Simulation summary

## HfNb2N3 (P-3m1), at 2.5 GPa
optB88-vdW results
density of states within about 0.2 eV of the Fermi level: 0.432 states/eV per atom